Simulation summary

ReWMo2P4I4 in Pm
functional: DFT (r2SCAN)
remark: doubtful: it includes the strain energy of another functional's geometry
energy of mixing from WMoP2I2 and ReMoP2I2 in the Pmc21 structure: 0.313 meV/atom